DFT results

1. tungsten cluster (n = 6) on a bare TiN(111) substrate with an titanium-terminated surface, unreacted with the surface: r²SCAN+rVV10 (remark: this method missed its lab check; a larger cell may hold a lower, longer shape; the slab's magnetism may be an artefact) energy of the heaped or upright form less the flat-lying form 0.91 eV
2. Co 2-mer on clean Si(100) reconstructed p(2×2) with buckled dimers, unreacted with the surface: HSE06+D3(BJ)//r²SCAN+rVV10 (remark: the same calculation in r2SCAN+rVV10 missed its lab check; an atom lies within the surface; the program warned about an electronic state; the flat form isn't level) energy of the heaped or upright form less the flat-lying form -0.31 eV
3. Co ad-cluster of 5 atoms on Mo(110), unreacted with the surface: r²SCAN+rVV10 (remark: this method missed its lab check; its magnetic state differs between methods) energy of the heaped or upright form less the flat-lying form 0.80 eV
4. a 5-atom Cu cluster on bare cubic TaN(100), distorted, unreacted with the surface: r²SCAN+rVV10 (remark: this method missed its lab check; the slab's magnetism may be an artefact; a soft, vacancy-free slab, unlike the real crystal; the flat form isn't level) energy of the heaped or upright form less the flat-lying form 0.01 eV
5. Au ad-cluster of 2 atoms on Pt(111), unreacted with the surface: r²SCAN+rVV10 (remark: this method missed its lab check; the program warned about an electronic state) energy of the heaped or upright form less the flat-lying form 1.58 eV
6. Cu_n cluster (n = 6) adsorbed on a 1T-phase SnS2 monolayer, unreacted with the surface: HSE06+D3(BJ)//r²SCAN+rVV10 (remark: the same calculation in r2SCAN+rVV10 missed its lab check; a larger cell may hold a lower, longer shape; rests on an intact structure that is metastable against reacting with the surface; the flat form isn't level) energy of the heaped or upright form less the flat-lying form -0.65 eV
7. a 2-atom W cluster on a free monolayer of MoS2, with one top S in 16 missing, unreacted with the surface: HSE06+D3(BJ)//r²SCAN+rVV10 (remark: the same calculation in r2SCAN+rVV10 missed its lab check; only one of the forms has an atom in the vacancy; rests on an intact structure that is metastable against reacting with the surface; the program warned about an electronic state; the flat form isn't level) energy of the heaped or upright form less the flat-lying form 3.79 eV
8. Al_5 on monolayer h-BN, unreacted with the surface: r²SCAN+rVV10 (remark: this method missed its lab check) energy of the heaped or upright form less the flat-lying form 0.08 eV
9. Au_4 cluster on the clean MgO(100) surface, unreacted with the surface: HSE06+D3(BJ)//r²SCAN+rVV10 (remark: the same calculation in r2SCAN+rVV10 missed its lab check; the flat form isn't level) energy of the heaped or upright form less the flat-lying form -0.47 eV
10. 4-atom W cluster on bare WC(0001), ending in W, unreacted with the surface: r²SCAN+rVV10 (remark: this method missed its lab check; the program warned about an electronic state) energy of the heaped or upright form less the flat-lying form 1.69 eV
11. a 5-atom Sn cluster on Ru(0001), with a quarter layer of O in hcp hollows (2×2), unreacted with the surface: GGA-PBEsol (remark: the same calculation in r2SCAN+rVV10 missed its lab check) energy of the heaped or upright form less the flat-lying form 1.76 eV
12. Rh_6 cluster on the clean ZrN(100) surface, unreacted with the surface: GGA-PBEsol (remark: the same calculation in r2SCAN+rVV10 missed its lab check) energy of the heaped or upright form less the flat-lying form -0.68 eV
13. Ta_4 cluster on the clean GaN(10-10) surface, unreacted with the surface: rev-vdW-DF2 (remark: the same calculation in r2SCAN+rVV10 missed its lab check; rests on an intact structure that is metastable against reacting with the surface; the flat form isn't level) energy of the heaped or upright form less the flat-lying form 1.82 eV
14. 3-atom Al cluster on bare β-Si3N4(0001), unreacted with the surface: GGA-PBEsol (remark: the same calculation in r2SCAN+rVV10 missed its lab check; the surface is metastable, as it has a lower form) energy of the heaped or upright form less the flat-lying form 2.70 eV
15. supported Ta_5 cluster on bare m-HfO2(-111), unreacted with the surface: GGA-PBEsol (remark: the same calculation in r2SCAN+rVV10 missed its lab check) energy of the heaped or upright form less the flat-lying form -1.07 eV
16. a 3-atom Rh cluster on graphene, unreacted with the surface: r²SCAN+rVV10 (remark: this method missed its lab check) energy of the heaped or upright form less the flat-lying form 0.12 eV